Formula, Space group, Method, Remark, Mixing energy relative to Na2CaPbCl6 and Ag2CaPbCl6 in the R3 structure [meV per atom]
AgCaCl6NaPb, R3, HSE06 hybrid DFT, doubtful: it includes the strain energy of another functional's geometry, 0.449